First-principles data

At the TM level, Ca4PbO5 in I4/m shows a theoretical band gap of 2.42 eV. According to HSE12, MoSi2-type Cr$_2$Al ([100] axis strained uniaxially by -2%) has a mean atomic volume of 12.0 Å3/atom. At the HSE06 hybrid DFT level, ZrSe$_2$ in P2$_1$/m, monoclinic shows a mean atomic volume of 23.3 Å3/atom. At the r2SCAN+rVV10 level, Mg2ZnCd2O5 in Imm2 shows a ΔH$_f$ of -1.94 eV per atom. At the r2SCANh level, LuLiSSe in R$\bar{3}$m, rhombohedral shows a theoretical band gap of 3.10 eV. According to r2SCAN meta-GGA, Ag$_4$Cl$_3$Br in Pm$\bar{3}$m, cubic has an ε$_∞$ (isotropic average) of 4.692, a directionally averaged long-wavelength refractive index of 2.166 and a n$_e$ − n$_o$ of 0.000. According to PET-OMat-S (machine-learned potential), Ta$_2$Nb$_2$VN$_5$ in P$\bar{6}$m2, hexagonal (remark: without LO-TO splitting) has a highest phonon wavenumber at q = 0 (without LO–TO splitting) of 658 cm^-1. According to MS-B86bl, TiSeTe in P63mc has a DOS near E$_F$ (about ±0.2 eV) of 0.386 states/eV per atom. According to GGA-PBEsol, TaVB$_4$ in P6/mmm, hexagonal has a ΔH$_f$ of -0.75 eV per atom. According to GGA-PBEsol, Ca2GaIO6 in R3 has a G$_{Hill}$ of 31.46 GPa, an E$_{Hill}$ of 79.90 GPa, an elastic constant C$_{11}$ of 147.8 GPa, an elastic constant C$_{12}$ of 62.94 GPa and an elastic constant C$_{13}$ of 29.68 GPa. According to GGA-PBEsol, HgInPTe in R3m (+3% biaxial strain in the (10-10) plane) has an E$_{strained}$ − E$_{unstrained}$ of 14.38 meV atom⁻¹ and an average in-plane stress (σ$_{xx}$ + σ$_{yy}$)/2 (tensile > 0) of 2.547 GPa. According to MACE-MPA-0+D3(BJ) (machine-learned potential), Ba$_3$In$_4$O$_9$ in R3, rhombohedral has a ΔH$_f$ of -2.20 eV per atom. At the rVV10 level, Al$_2$Si in P$\bar{3}$m1, trigonal shows a DOS near E$_F$ (about ±0.2 eV) of 0.362 states/eV per atom and a ⟨v$_F$⟩ of 10.11 10⁵ m/s. According to Stillinger-Weber (force field), Zn$_5$S$_3$SeTe in R3m, rhombohedral (remark: without LO-TO splitting) has a highest phonon wavenumber at q = 0 (without LO–TO splitting) of 450 cm^-1. At the r2SCAN meta-GGA level, Cd$_2$HfSnO$_6$ in R3, rhombohedral ((0001)-plane biaxial strain: +3%) (remark: without LO-TO splitting) shows a highest phonon wavenumber at q = 0 (without LO–TO splitting) of 714 cm^-1. At the GGA-PBEsol level, LiNa$_2$CuO$_2$ in I4/mmm, tetragonal shows a wavenumber of the lowest-lying optical phonon at the Brillouin zone centre (negative if imaginary) of 162.7 cm^-1, an ε$_∞$ (isotropic average) of 3.934, an average lattice thermal conductivity at 300 K of 7.395 W/(m K), a lattice thermal conductivity perpendicular to the c axis at 300 K of 4.341 W/(m K), a κ$_L$,c(300 K) of 13.50 W/(m K) and an isotopically pure lattice thermal conductivity κ$_{pure}$ at 300 K, averaged over x, y and z of 7.474 W/(m K). At the GGA-PBEsol level, Ge$_4$Si in R3m, rhombohedral (remark: without LO-TO splitting) shows a highest phonon wavenumber at q = 0 (without LO–TO splitting) of 390 cm^-1. At the DFT-LDA level, Sn$_2$ClF$_5$ in I4mm, tetragonal (lattice fixed to that of Pb$_2$ClF$_5$) shows a theoretical direct gap E$_g$,dir of 2.852 eV. According to DFT-LDA, In4GaP5 in I-4 (-1.5% uniaxial strain along [100]) has a theoretical direct gap E$_g$,dir of 0.662 eV. In experiments on unstrained Ga0.2In0.8P (alloy, F-43m), the band gap is 1.54 eV (single crystal, 300 K, direct, absorption). At the SevenNet-l3i5 (machine-learned potential) level, BeGaB in F-43m shows a longitudinal acoustic velocity (polycrystalline average) of 7.095 km/s, a polycrystalline shear wave velocity of 2.452 km/s and a Debye temperature from elastic constants of 381.9 K. According to r2SCAN meta-GGA, Na3PSe4 in Pmn21 (remark: doubtful) has a harmonic mean of the directional hole effective masses of 2.258 m₀. According to MS1, InAl$_2$AsSb$_2$ in P3m1, trigonal has a theoretical band gap of 0.19 eV. At the r2SCAN meta-GGA level, high-temperature Ru$_2$Ge$_3$ ((001)-plane biaxial strain: +1.5%) shows an out-of-plane strain ε$_⊥$ for the (001) orientation of -1.263 %. At the GGA-PBEsol level, Na$_2$Sc$_2$SeTe$_3$ in C2, monoclinic (lattice fixed to that of Na$_2$Ga$_2$SeTe$_3$) (remark: without LO-TO splitting) shows a highest phonon wavenumber at q = 0 (without LO–TO splitting) of 297 cm^-1.